r²SCAN+rVV10 predicts that the band of the O-H stretch of hydrogen-bonded OH bonded to Si (the 3rd highest in wavenumber of 3 such; one mode per cell) at the reacting site before the step O-H* + HfCl4 → O-HfCl3* + HCl on amorphous SiO2 slab bearing 4.1 OH per square nanometer of surface (1.5 nm² supercell) (remark: such values missed their lab check in r2SCAN+rVV10; one small patch, and a learned potential made the glass) has a harmonic vibrational wavenumber ν̃ of 3515 cm⁻¹ and a harmonic vibrational frequency upon H-to-D isotopic substitution of 2565 cm⁻¹.
GGA-PBEsol predicts that the band of the antisymmetric Al-C stretch of CH3 bonded to Al (mixed with the rock of CH3 bonded to Al; one mode per cell) at the reacting site after the step Si-H* + AlMe3 → Si-AlMe2* + CH4 on Si(100)-(2×1):H with one H bonded to each Si of every dimer (1.2 nm² supercell) (remark: the product may have lower forms) has a harmonic vibrational wavenumber ν̃ of 683 cm⁻¹.
GGA-PBEsol gives the band of the scissor of NH2 bonded to two Si (one mode per cell) at the reacting site after the step N-H* + MoCl5 → N-MoCl4* + HCl on β-Si3N4(0001) with NH2 and NH coverages of 6.0 and 6.0 nm⁻² (1.5 nm² supercell) (remark: such values missed their lab check in r2SCAN+rVV10; the product may have lower forms) a harmonic vibrational wavenumber ν̃ of 1534 cm⁻¹.